Simulation summary

Task: estimate the ωB97M-V//r2SCAN+rVV10 result for the reaction O-H* + SiMe3(NEt2) → O-SiMe3* + HNEt2 (SiMe3(NEt2) = (diethylamino)trimethylsilane) on methyl-terminated amorphous SiO2 with residual OH (2.8 Si-CH3 and 1.4 OH per nm²), a model of SiOCH (1.45 nm² cell) (remark: r2SCAN+rVV10 missed its lab check on barriers; one patch of a glass that a learned potential made; the slab may have a lower form).
Answer: activation barrier from the adsorbed state 0.43 eV and transition-state energy relative to the separated reactants -0.46 eV

Q: What does r2SCAN+rVV10 give for the reaction F* + Hf(NMe2)4 → NMe2* + HfF(NMe2)3 (Hf(NMe2)4 = tetrakis(dimethylamido)hafnium) on a-Si3N4 (F: 4.3 nm⁻², NH: 4.3 nm⁻²) (1.16 nm² cell) (remark: this method missed its lab check on barriers; its edge-sharing tetrahedra may be unusually reactive; one patch of a glass that a learned potential made; the slab has a lower form)?
A: The activation barrier from the adsorbed state is 1.04 eV and the transition-state energy relative to the separated reactants is -0.35 eV.

Q: What does rev-vdW-DF2//r2SCAN+rVV10 give for the reaction Cl* + H* → HCl(g) (recombinative desorption) at the two atoms of one dimer (Si-Cl and Si-H) on otherwise H-passivated Si(001) 2×1 strained −3.0% in plane (2.22 nm² cell) (remark: r2SCAN+rVV10 missed its lab check on barriers; the saddle may be that of another motion)?
A: The reaction barrier is 2.52 eV, the reverse reaction barrier relative to the adsorbed product state is 0.02 eV and the overall kinetic barrier for reaction and desorption (largest cumulative climb between any state and a later one) is 2.79 eV.

Q: What does HSE06-D3(BJ)//r2SCAN+rVV10 give for the etch step H2O2(g) → H2O (near the surface, with no covalent bond to it) + O (on its neighbour Ge and the site's own Si), with the surface's Ge-Si parted (the first reaction of H2O2 near the Si-Ge dimer bond of (*Ge)2(*GeH)SiH) on 2×1-reconstructed Si0.5Ge0.5(100) surface, one H per dimer atom (at a site where one Si atom starts bonded to H at 1.49, Ge at 2.38, Ge at 2.39, Ge at 2.44 Å, 1.22 nm² cell) (remark: r2SCAN+rVV10 missed its lab check on barriers; another bond may react more easily; one random arrangement of the alloy)?
A: The activation energy from the adsorbed state is 1.08 eV, the transition-state energy relative to the separated reactants is 0.86 eV, the reverse activation energy is 4.92 eV and the largest cumulative energy rise between any state and a later one on the reaction pathway is 1.08 eV.